Computed values

formula & case & method & remark & result \\
\hline
Rh(111) (clean surface) & C atom (in C4CrO4; bonded to O and Cr, and to 2 Rh of the surface) of reacted Cr(CO)6 (split into C4CrO4 (on Rh) and 2 × CO (on Rh)), coverage 1.01 per nm² & RPBE ΔSCF on r2SCAN+rVV10 geometries & its lab check passed, but had no case like this; other products may be lower & core-level C 1s binding energy (from the Fermi level, calibrated to one measured line) 285.10 eV \\
clean, distorted cubic TaN(100) surface & C atom (bonded to H, N and 2 C; one of 2 alike) of intact adsorbed SiH3(NiPr2), coverage 0.65 per nm² & PBEsol ΔSCF on r2SCAN+rVV10 geometries & its lab check passed, but had no case like this; the thin slab distorts; the surface is metastable, as it has a lower form; the slab is probably too thin, so it may be 0.4 eV off; at best metastable, as a reacted form is lower; the hole is probably overscreened in this small cell & core-level C 1s binding energy (from the Fermi level, calibrated to one measured line) 286.51 eV \\
SiO2(101) (α-cristobalite, 4.9 F nm⁻²) & C atom (bonded to 3 H and C; C-C 1.53 Å; one of 3 alike) of intact adsorbed Hf(NEtMe)4, coverage 0.61 per nm² & PBEsol ΔSCF on r2SCAN+rVV10 geometries & its lab check passed, but had no case like this & core-level C 1s binding energy (from the vacuum level of the adsorbate-free surface, calibrated to one measured line) 290.62 eV \\
amorphous Si3N4 with 4.3 F and 4.3 NH per nm² & C atom (bonded to H and 2 C; one of 5 alike) of intact adsorbed aniline, coverage 0.86 per nm² & r2SCAN ΔSCF on r2SCAN+rVV10 geometries & its lab check passed, but had no case like this; one small patch, and a learned potential made the glass; the surface is metastable, as it has a lower form & core-level C 1s binding energy (from the vacuum level of the adsorbate-free surface, calibrated to one measured line) 289.95 eV \\
Co(0001) (clean surface) & C atom (bonded to 2 H and 2 C; one of 2 alike) of intact adsorbed tricarbonyl(1,3-cyclohexadiene)ruthenium, coverage 1.19 per nm² & PBEsol ΔSCF on r2SCAN+rVV10 geometries & its lab check passed, but had no case like this; the hole is probably overscreened in this small cell; a charge-transfer final state, so the main line may lie higher & core-level C 1s binding energy (from the Fermi level, calibrated to one measured line) 284.81 eV \\
clean m-ZrO2(-111) & C atom (bonded to 3 H and N; C-N 1.43 Å) of intact adsorbed Ta(NMe2)5, coverage 0.75 per nm² & HSE06 ΔSCF on r2SCAN+rVV10 geometries & its lab check passed, but had no case like this; partly dissociated, with a bond stretched by over 18% & core-level C 1s binding energy (from the vacuum level of the adsorbate-free surface, calibrated to one measured line) 290.80 eV \\
Ru(0001) (clean surface) & C atom (in C7H9Ru; bonded to 3 C and Ru) of the adsorbed product of the step Ru(EtCp)2 → Ru(EtCp)* + EtCp*, coverage 0.99 per nm² & r2SCAN ΔSCF on r2SCAN+rVV10 geometries & its lab check passed, but had no case like this; the product may have lower forms & core-level C 1s binding energy (from the Fermi level, calibrated to one measured line) 284.57 eV \\
fluorinated bixbyite In2O3(111), with 3.4 bridging F per nm² & C atom (in C5HF6O2; bonded to O and 2 C; one of 2 alike) of reacted hexafluoroacetylacetone (enol) (split into C5HF6O2 (on In) and H (on O)), coverage 0.56 per nm² & r2SCAN ΔSCF on r2SCAN+rVV10 geometries & its lab check passed, but had no case like this; other products may be lower; less sure, as electrons probably drifted into a level that the hole pulls down & core-level C 1s binding energy (from the vacuum level of the adsorbate-free surface, calibrated to one measured line) 293.05 eV \\
unterminated 4H-SiC(11-20) surface & surface C atom (bonded to 3 Si, and to Si of the adsorbate; 0.1 Å above the adsorbate-free surface's top heavy atom) beside reacted SiCl4 (split into Cl3Si (on C and Si) and Cl (on Si)), coverage 0.93 per nm² & PBEsol ΔSCF on r2SCAN+rVV10 geometries & its lab check passed, but had no case like this; other products may be lower & core-level C 1s binding energy (from the vacuum level of the adsorbate-free surface, calibrated to one measured line) 289.22 eV; core-level C 1s binding-energy shift (relative to the substrate's own line) 1.12 eV \\
0.25 ML O(fcc)/Ir(111)-(2×2) & C atom (in C4H11NSi; bonded to 3 H and C; one of 2 alike) of reacted SiH3(NEt2) (split into C4H11NSi (on Ir and O), OH (with O from the slab, with no bond to the surface) and H (on Ir)), coverage 0.98 per nm² & PBEsol ΔSCF on r2SCAN+rVV10 geometries & its lab check passed, but had no case like this; other products may be lower; the hole is probably overscreened in this small cell & core-level C 1s binding energy (from the Fermi level, calibrated to one measured line) 284.63 eV \\
Si(100)-(2×1) with two Br atoms per dimer, one at each end & C atom (in CH3; bonded to 3 H, and to Si of the surface) of reacted AlMe3 (split into C2H6AlBr (with Br from the slab, with no bond to the surface) and CH3 (on Si)), coverage 0.85 per nm² & HSE06 ΔSCF on r2SCAN+rVV10 geometries & its lab check passed, but had no case like this; other products may be lower & core-level C 1s binding energy (from the vacuum level of the adsorbate-free surface, calibrated to one measured line) 289.08 eV \\
aminated (001) surface of monoclinic HfO2 with 3.8 bridging NH2 and 3.8 bridging OH groups per nm² & C atom (in C4F5; bonded to 2 C, and to O of the surface) of reacted hexafluorobutadiene (split into C4F5 (on O) and F (on Hf)), coverage 0.95 per nm² & r2SCAN ΔSCF on r2SCAN+rVV10 geometries & its lab check passed, but had no case like this; the surface is metastable, as it has a lower form; other products may be lower & core-level C 1s binding energy (from the vacuum level of the adsorbate-free surface, calibrated to one measured line) 291.09 eV \\
bare, unpassivated (10-10) AlN & C atom (in C4H10AlO; bonded to H, O and 2 C) of reacted AlMe2(OiPr) (split into C4H10AlO (on Al and N) and CH3 (on Al)), coverage 0.59 per nm² & HSE06 ΔSCF on r2SCAN+rVV10 geometries & its lab check passed, but had no case like this; other products may be lower & core-level C 1s binding energy (from the vacuum level of the adsorbate-free surface, calibrated to one measured line) 291.72 eV \\
bare β-Ga2O3(010) & C atom (in C2H6N; bonded to 3 H and N; one of 2 alike) of reacted SiMe2(NMe2)2 (split into C4H12NSi (on Ga and O) and C2H6N (on Ga)), coverage 0.73 per nm² & HSE06 ΔSCF on r2SCAN+rVV10 geometries & its lab check passed, but had no case like this; the surface is metastable, as it has a lower form; other products may be lower & core-level C 1s binding energy (from the vacuum level of the adsorbate-free surface, calibrated to one measured line) 291.28 eV \\
bare Pt(111) & C atom (in C9H15Pt; bonded to H, 2 C and Pt; one of 2 alike) of the adsorbed product of the step Pt(MeCp)Me3 → C9H15Pt* + H* (Pt(MeCp)Me3 dissociates at a C-H bond of the ring's methyl), coverage 0.94 per nm² & PBEsol ΔSCF on r2SCAN+rVV10 geometries & its lab check passed, but had no case like this; the program warned about the relaxation's electronic state; the product may have lower forms & core-level C 1s binding energy (from the Fermi level, calibrated to one measured line) 284.47 eV \\
Al2O3 (amorphous, 7.2 surface F per nm²) & C atom (bonded to H and 2 C) of intact adsorbed hexafluoroacetylacetone (enol), coverage 0.90 per nm² & PBEsol ΔSCF on r2SCAN+rVV10 geometries & its lab check passed, but had no case like this; one small patch, and a learned potential made the glass; the surface is metastable, as it has a lower form; less sure, as electrons probably drifted into a level that the hole pulls down & core-level C 1s binding energy (from the vacuum level of the adsorbate-free surface, calibrated to one measured line) 291.84 eV \\
bare CoSi2(111), ending in a Si-Co-Si trilayer & C atom (in CH3In; bonded to 3 H and In) of reacted InMe3 (split into CH3In (on Co and Si), CH3 (on Co and Si) and CH3 (on Si)), coverage 0.91 per nm² & r2SCAN ΔSCF on r2SCAN+rVV10 geometries & its lab check passed, but had no case like this; other products may be lower & core-level C 1s binding energy (from the Fermi level, calibrated to one measured line) 283.55 eV \\
Al(111) (clean surface) & C atom (in C2H6Al; bonded to 3 H and Al; one of 2 alike) of the adsorbed product of the step AlMe3 → AlMe2* + Me*, coverage 0.91 per nm² & r2SCAN ΔSCF on r2SCAN+rVV10 geometries & its lab check passed, but had no case like this; the product may have lower forms & core-level C 1s binding energy (from the Fermi level, calibrated to one measured line) 283.33 eV \\
a-Ta2O5 (4.7 OH/nm²) & C atom (in C2H3O2; bonded to 2 O and C) of reacted acetic acid (split into C2H3O2 (on Ta) and H (on O)), coverage 0.79 per nm² & PBEsol ΔSCF on r2SCAN+rVV10 geometries & its lab check passed, but had no case like this; one small patch, and a learned potential made the glass; the surface is metastable, as it has a lower form; other products may be lower & core-level C 1s binding energy (from the vacuum level of the adsorbate-free surface, calibrated to one measured line) 293.09 eV \\
hydroxylated bixbyite Y2O3(111), with 3.1 bridging OH per nm² & C atom (in C5H7O2; bonded to H and 2 C) of reacted acetylacetone (enol) (split into C5H7O2 (on Y) and H (on O)), coverage 0.52 per nm² & PBEsol ΔSCF on r2SCAN+rVV10 geometries & its lab check passed, but had no case like this; other products may be lower & core-level C 1s binding energy (from the vacuum level of the adsorbate-free surface, calibrated to one measured line) 288.65 eV \\
bare (10-10) facet of hexagonal wurtzite ZnO & C atom (in C2H6Al; bonded to 3 H and Al, and to Zn of the surface) of the adsorbed product of the step AlMe3 → AlMe2* + Me*, coverage 0.75 per nm² & PBEsol ΔSCF on r2SCAN+rVV10 geometries & its lab check passed, but had no case like this; the product may have lower forms & core-level C 1s binding energy (from the vacuum level of the adsorbate-free surface, calibrated to one measured line) 289.14 eV \\
bare r-TiO2(110) (rutile phase) & C atom (in CH3O; bonded to 3 H and O) of the adsorbed product of the step MeOH → OMe* + H* (MeOH dissociates at a bond to H), coverage 0.87 per nm² & HSE06 ΔSCF on r2SCAN+rVV10 geometries & the product may have lower forms & core-level C 1s binding energy (from the vacuum level of the adsorbate-free surface, calibrated to one measured line) 291.96 eV \\
Cu(111) (clean surface) & C atom (bonded to 3 H and O) of intact adsorbed OCH3, coverage 1.14 per nm² & r2SCAN ΔSCF on r2SCAN+rVV10 geometries & - & core-level C 1s binding energy (from the Fermi level, calibrated to one measured line) 285.82 eV \\
Mo(110) (clean surface) & C atom (bonded to H and 2 C, and to 3 Mo of the surface) of intact adsorbed MgCp2, coverage 0.89 per nm² & r2SCAN ΔSCF on r2SCAN+rVV10 geometries & its lab check passed, but had no case like this; partly dissociated, with a bond stretched by over 18% & core-level C 1s binding energy (from the Fermi level, calibrated to one measured line) 284.94 eV \\